First-principles data

compound  method  remark  result
Al0.5Y0.5O0.93N0.38 glass  r²SCAN+rVV10  a learned potential made the glass  harmonic heat capacity (100 K) 0.200 J/(g K); harmonic heat capacity (150 K) 0.314 J/(g K); harmonic heat capacity (200 K) 0.406 J/(g K); harmonic heat capacity (250 K) 0.477 J/(g K); harmonic heat capacity (300 K) 0.531 J/(g K); harmonic heat capacity (400 K) 0.602 J/(g K)
amorphous Si68Al18Ca14 oxynitride with 25% N  r²SCAN+rVV10  a learned potential made the glass  harmonic heat capacity (100 K) 0.238 J/(g K); harmonic heat capacity (150 K) 0.393 J/(g K); harmonic heat capacity (200 K) 0.526 J/(g K); harmonic heat capacity (250 K) 0.636 J/(g K); harmonic heat capacity (300 K) 0.728 J/(g K); harmonic heat capacity (400 K) 0.863 J/(g K)
Al0.74Si0.26O0.765N0.577 glass  r²SCAN+rVV10  a learned potential made the glass  harmonic heat capacity (100 K) 0.205 J/(g K); harmonic heat capacity (150 K) 0.372 J/(g K); harmonic heat capacity (200 K) 0.523 J/(g K); harmonic heat capacity (250 K) 0.651 J/(g K); harmonic heat capacity (300 K) 0.754 J/(g K); harmonic heat capacity (400 K) 0.902 J/(g K)
Mo54B40P6 glass  r²SCAN  a learned potential made the glass  harmonic heat capacity (500 K) 0.389 J/(g K); harmonic heat capacity (600 K) 0.400 J/(g K)
68Ga2O3–32In2O3 glass (mol%)  r²SCAN+rVV10  a learned potential made the glass  harmonic heat capacity (100 K) 0.187 J/(g K); harmonic heat capacity (150 K) 0.276 J/(g K); harmonic heat capacity (200 K) 0.345 J/(g K); harmonic heat capacity (250 K) 0.397 J/(g K); harmonic heat capacity (300 K) 0.436 J/(g K); harmonic heat capacity (400 K) 0.486 J/(g K)
B45C37H18 glass (ρ = 2.397 g/cm³)  r²SCAN+rVV10  a learned potential made the glass; the glass is under strong stress  harmonic heat capacity (100 K) 0.150 J/(g K); harmonic heat capacity (150 K) 0.347 J/(g K); harmonic heat capacity (200 K) 0.573 J/(g K); harmonic heat capacity (250 K) 0.801 J/(g K); harmonic heat capacity (300 K) 1.02 J/(g K); harmonic heat capacity (400 K) 1.38 J/(g K)
non-crystalline Zr29Y27Cu22Ti22  r²SCAN  a learned potential made the glass  harmonic heat capacity (500 K) 0.328 J/(g K); harmonic heat capacity (600 K) 0.329 J/(g K)
La0.95Sc0.05O1.11N0.26 glass  r²SCAN+rVV10  a learned potential made the glass  harmonic heat capacity (500 K) 0.359 J/(g K); harmonic heat capacity (600 K) 0.365 J/(g K)